DFT results

GaAlN$_{2}$ (P3m1, #156), (0001)-plane biaxial strain: +1.6%, cell clamped out of plane / HSE06@PBE / calculated band gap: 3.7 eV